Simulation summary

compound & space group & system & theory & remark & result \\
\hline
Ta2Nb3N5 & P-6m2 & neutral N vacancy (site 3 of 3), 40-atom cell, from the pure elements & r²SCAN & - & formation energy E$_{f}$ 4.89 eV \\
diamond cubic Si & Fd-3m & (110) surface, 7.7 Å film, hydrogen-capped & revTPSS & - & ionization potential 4.83 eV \\
CuAu-ordered Ga2PAs & P-4m2 & neutral Ga vacancy, 32-atom cell & PBEsol & - & average outward movement of the atoms coordinating the defect site -0.262 Å; maximum host-atom displacement 0.386 Å \\
Be$_{3}$ZnSTe$_{2}$Se & Cm, No. 8 & - & r2SCAN+rVV10 & - & V/N 20.2 A^3/atom \\
SnGeS2 & P21/m & sheet, 2 layers & rev-vdW-DF2 & - & ionization potential 4.95 eV \\
ordered Ge$_{0.625}$Si$_{0.375}$ & R3m, No. 160 & neutral $\mathrm{v_{Si}}$ (site 3 of 3), Si-rich limit, 32-atom supercell & PET-OMAD-S (machine-learned potential) & - & formation energy E$_{f}$ 2.23 eV \\
AlB$_{2}$N$_{3}$(100) slab & I-4m2, No. 119 & t$_{film}$ = 6.8 Å & PBEsol+D3 & - & ionization potential 5.41 eV \\
ordered Hf$_{0.5}$Ti$_{0.5}$Si$_{2}$ & F222, No. 22 & neutral $\mathrm{v_{Hf}}$, 36-atom supercell, referenced to the pure elements & r²SCAN & doubtful: it includes the strain energy of another functional's geometry & formation energy E$_{f}$ 3.86 eV \\